Simulation summary

(010) 180° DW in polar Pca21-phase HfO2, tetragonal distortion pattern preserved, polar layers offset by half a unit cell, strain perpendicular to the polar axis of 0% along a and -1.5% along b by LDA on r2SCAN+rVV10 geometries (remark: not checked against measurements) -> areal energy density of the domain wall 447.9 mJ/m², areal energy barrier for the whole domain wall to move by one step, oxygen not leaving its cation tetrahedron 139.0 mJ/m²
the 180° domain wall on (11-20) in wurtzite Al0.917Lu0.083N, the armchair inversion boundary, one random arrangement of 240 sites by r2SCAN+rVV10 (remark: not checked against measurements) -> areal energy density of the domain wall 260 mJ/m², average domain wall migration barrier per unit area for a one-step advance of a flat wall 279 mJ/m²